First-principles data

We ran DFT-r2SCAN on Al2ZnPt2(01-11) surface (#164) (terminated by Al over Pt) and found that its change in distance of the outermost Al atoms from the slab midplane on relaxation is -0.40 Å.
We ran DFT-HSE06 on the point defect O_P in IrPTe (#61) and found that its (1+/0) thermodynamic transition level above the valence band edge is 1.04 eV, its (1+/0) thermodynamic transition level below the conduction band edge is 0.48 eV, its (0/1−) thermodynamic transition level above the valence band edge is 1.17 eV and its (0/1−) thermodynamic transition level below the conduction band edge is 0.36 eV.
We ran DFT-r2SCAN on Sn7Ir5(110) surface (#107) (terminated by 2 Ir over Sn) and found that its WF is 4.76 eV.
When FeNa4O4(001) surface (#2) (terminated by Na over O, from the bulk band edges) is calculated with r2SCAN+U, the electron affinity is 2.52 eV.
When BeSiAsP(011) surface (#24) (terminated by half a layer of As over Be) is calculated with DFT-r2SCAN, the energy of the lowest unoccupied surface state below the CBM is 0.26 eV and the direction-averaged surface stress (tensile positive) is 3.0 N/m.
When a neutral N vacancy in α-P3N5 (C2/c) (site 4a at 0 0 0, N-rich) is calculated with DFT-r2SCAN, the defect formation energy is 2.58 eV.
We ran DFT-r2SCAN on ordered W0.25Mo0.75(001) surface (#63) (terminated by WMo3 over WMo3) and found that its direction-averaged surface stress (tensile positive) is 3.2 N/m.
When the (10-11) surface of Ti2CN (R-3m) (ending in half a plane of N over Ti) is calculated with DFT-r2SCAN, the WF is 4.09 eV.
When Sc4P3S(201) surface (#65) (terminated by Sc4P3S over Sc4P3S) is calculated with DFT-r2SCAN, the specific surface energy is 0.77 J m-2.
When Al2AuPtTi2(10-12) surface (#187) (terminated by PtAl over Ti) is calculated with DFT-r2SCAN, the WF is 4.31 eV.
We ran DFT-r2SCAN on GaZnRh4Fe2(001) surface (#123) (terminated by half a layer of FeZn over 2 Rh) and found that its specific surface energy is 2.63 J m-2.
We ran DFT-r2SCAN on Be on Al's site next to Te on As's site in zinc-blende AlAs (F-43m) and found that its complex binding energy ((Be_Al-Te_As)[0] from Be_Al[1−] + Te_As[1+], positive if bound) is 0.64 eV.